Q: What does vdW-DF give for Sr substituting for K in K2CuNiF6 (space group I4/mmm) (1 in 6)?
A: The total spin moment per cell is 4 Bohr magnetons and the largest single-site spin moment (m_max) is 1.509 Bohr magnetons.

Q: What does DD-RSH-CAM give for tetragonal Cd1 Ge1 Hg1 Se4 (space group I-4, No. 82)?
A: The calculated Eg is 1.85 eV.

Task: estimate the PBEsol+DMFT result for a neutral Mo vacancy in VMo2NbSe8 (space group P-6m2) (36-atom cell).
Answer: highest long-lived on-site d-electron moment in the paramagnetic (PM) phase 0.696 Bohr magnetons and maximum equal-time d-shell moment 1.935 Bohr magnetons

Q: What does PBEsol+D3 give for monoclinic Ge1 N4 Si2 (space group P21/m, No. 11)?
A: The atomic volume is 11.1 Å^3/atom.

Task: estimate the r²SCAN+SOC result for Ba2Bi (space group I4/mmm).
Answer: near-Fermi-level density of states (DOS, window half-width ≈ 0.4 eV) 0.521 states/eV per atom

Task: estimate the PET-OMat-S (machine-learned potential) result for a neutral Au vacancy in hexagonal Au1 Si1 Y1 (space group P63mc, No. 186) (24-atom supercell, elemental reference states).
Answer: E_form 1.85 eV

Q: What does HISS give for ZrRuCoAl (space group Imm2)?
A: The atomic volume is 14.3 Å^3/atom.

Task: estimate the HSE12s result for a neutral Ta vacancy in tetragonal N4 Ta1 Ti4 (space group I4/m, No. 87) (periodic cell with 36 atoms).
Answer: near-Fermi-level density of states (DOS, window half-width ≈ 0.4 eV) 0.293 states/eV per atom

Task: estimate the PET-OMAD-S (machine-learned potential) result for cubic Ba1 Ni1 O6 Sb1 Sr1 (space group F-43m, No. 216).
Answer: bulk modulus K 150 GPa

Task: estimate the r²SCAN+D3(BJ) result for vanadium replacing Hf (10-fold site) in tetragonal Hf3 Te2 (space group I4/mmm, No. 139) (substitution level 1/15).
Answer: a-axis lattice constant 3.671 Å, c 18.09 Å, average distance from the dopant site to its 10 nearest neighbors 3.007 Å and atomic volume change ΔΩ/Ω0 -1.064 %

Q: What does r²SCAN+SOC give for a (110) slab of tetragonal Ba1 Ca1 Zn1 (space group P4/nmm, No. 129) (8.1 Å thin film)?
A: The near-Fermi-level density of states (DOS, window half-width ≈ 0.2 eV) is 1.007 states/eV per atom.

Q: What does LDA give for a neutral Al-on-Rh antisite in cubic Al1 Ir1 Mg1 Rh1 (space group F-43m, No. 216) (32-atom supercell, elemental reference states) (remark: doubtful: it includes the strain energy of another functional's geometry)?
A: The E_form is 0.72 eV.

Task: estimate the HSE06 result for a neutral S vacancy (site 2 of 3) in W3MoS6Se2 (space group P-6m2) (36-atom cell).
Answer: calculated largest energy gap near the Fermi level 0.503 eV and calculated energy separation between the highest filled and lowest empty states 0.503 eV

Task: estimate the HSE06 result for trigonal As3 Ga8 P5 (space group P3m1, No. 156).
Answer: calculated largest energy gap near the Fermi level 1.714 eV and calculated energy separation between the highest filled and lowest empty states 1.714 eV

Q: What does vdW-DF3-opt1 give for a neutral S interstitial in monoclinic Nb1 S7 Se1 W3 (space group Cm, No. 8) (periodic cell with 24 atoms) (remark: doubtful: the cells may differ in a second way, such as a distortion that only some of them made, so their differences needn't come from the stated change)?
A: The near-Fermi-level density of states (DOS, window half-width ≈ 0.4 eV) is 0.235 states/eV per atom.

Q: What does rev-vdW-DF2 give for a (110)-oriented film of Hf3 Pt2 Sc1 (thickness: approx. 8 Å, indexing: ordered cell, substitution: Y for outermost Sc)?
A: The vacuum work function is 3.28 eV.